Calculated properties

[rev-vdW-DF2] *HCOOH + *I → *HCOO + *HI on Mo(321): oxygen-hydrogen distance in the activated complex (bond being broken) = 1.73 angstrom, transition-state H–I distance for the bond being formed = 1.70 angstrom, TS imaginary mode frequency with a frozen slab (absolute value) = 34 1/cm, Bader charge on the adsorbate in the transition state (net) = -0.68 e, E_ZPE(TS) − E_ZPE(IS) = -0.12 eV